First-principles data

DFT-r2SCAN run on ordered Cs1.5Rb0.5CdGe (space group Pm) finished: nearest neighbours (Cd–Ge) = 2.60 Å, nearest neighbours (Rb–Ge) = 3.83 Å, nearest neighbours (Cs–Ge) = 3.86 Å, nearest neighbours (Cs–Rb) = 3.87 Å, nearest neighbours (Cs–Cs) = 3.89 Å
DFT-r2SCAN run on Ta2MnFe5B2 (space group P4/mbm) finished: nearest neighbours (Fe–B) = 2.09 Å, nearest neighbours (Ta–B) = 2.44 Å, nearest neighbours (Mn–Fe) = 2.46 Å
r²SCAN+rVV10 run on RhTh4Te2Se (space group P2/m) finished: nearest neighbours (Rh–Th) = 2.83 Å, nearest neighbours (Th–Se) = 2.96 Å, nearest neighbours (Th–Te) = 3.17 Å
r²SCAN+U run on Co3O2F4 (space group P21/c) finished: nearest neighbours (Co–O) = 1.75 Å, nearest neighbours (Co–F) = 2.00 Å
r²SCAN+U run on VPO4 (space group Pnma) finished: nearest neighbours (P–O) = 1.51 Å, nearest neighbours (V–O) = 1.92 Å
DFT-r2SCAN run on Zr3SnS (space group Pnma) finished: nearest neighbours (Zr–S) = 2.51 Å, nearest neighbours (Zr–Sn) = 3.00 Å
DFT-r2SCAN run on YSc2SnC (space group P4/mmm) finished: nearest neighbours (Sc–C) = 2.28 Å, nearest neighbours (Y–C) = 2.42 Å, nearest neighbours (Y–Sn) = 3.23 Å
DFT-r2SCAN run on YAgO (space group P4/nmm) finished: nearest neighbours (Y–O) = 2.22 Å, nearest neighbours (Ag–Ag) = 2.87 Å
r²SCAN+rVV10 run on Na2InAcI6 (space group R3) finished: nearest neighbours (Na–I) = 3.15 Å, nearest neighbours (Ac–I) = 3.27 Å, nearest neighbours (In–I) = 3.39 Å
r²SCAN+U run on Li3SnV4O12 (space group P1) finished: nearest neighbours (V–O) = 1.66 Å, nearest neighbours (Sn–O) = 2.00 Å, nearest neighbours (Li–O) = 2.01 Å
DFT-r2SCAN run on La2AsH3 (space group C2/m) finished: nearest neighbours (H–H) = 2.19 Å, nearest neighbours (La–H) = 2.30 Å, nearest neighbours (La–As) = 3.09 Å
r²SCAN+rVV10 run on LiPbP (space group R-3m) finished: nearest neighbours (Li–P) = 2.56 Å, nearest neighbours (Pb–P) = 2.79 Å